First-principles data

- Ge(110) capped by a monolayer of H, one on each topmost Ge, etch step Br2(g) → Br (held as an anion, near the surface but with no covalent bond to it) + Br (on the site's own Ge and its neighbour Ge), with the surface's Ge-Ge (the named bond) parted (the first reaction of Br2 near the Ge-Ge chain bond of (*Ge)(*GeH)2GeBr), A = 1.36 nm² per surface cell: r2SCAN+rVV10 Br-Br distance at the transition state (a bond that the reaction breaks) 2.63 Å, lower bound on the transition state's imaginary frequency 24 cm-1
- pristine (-111) facet of monoclinic-phase ZrO2, etch step Br2(g) → Br (on 1 O) + Br (on 1 Zr) (Br2 breaking its Br-Br bond), 1.33 nm² slab model: r2SCAN+rVV10 Br-Br distance at the transition state (a bond that the reaction breaks) 3.19 Å